Computed values

[PBEsol] rhombohedral BaPbF6 (barium hexafluoroplumbate) (R-3m), O on the F site, 2.08% O doping: M_tot per cell = 1 Bohr magnetons, largest atomic spin magnetic moment = 0.847 Bohr magnetons
[HSE06] rhombohedral Hf3Zr3NbN8 (R-3m), vanadium on the Zr site, 1 out of 6: M_tot per cell = 1.437 Bohr magnetons, largest atomic spin magnetic moment = 1.986 Bohr magnetons